First-principles data

Formula  Space group  System  Functional  Result  measured
wurtzite CdS  P63mc  -  DFT (PBE)  D_calc 4.607 g cm⁻³; nearest-neighbor distance averaged over all atoms 2.565 angstrom; lattice parameter a 4.197 angstrom; lattice parameter c 6.828 angstrom; avg. NN distance at the S site (4 neighbors) 2.567 angstrom  density = 4.9 g/cm³ (greenockite, 298 K), a = 4.137, c = 6.717 Å (wurtzite)
WP  Fm-3m, cubic  external pressure of 2.5 GPa  DFT (PBEsol)  D_calc 12.09 g cm⁻³; nearest-neighbor distance averaged over all atoms 2.452 angstrom; shortest interatomic distance involving W 2.452 angstrom  WP (MnP-type, Pnma) at ambient pressure: density = 12.3 g/cm³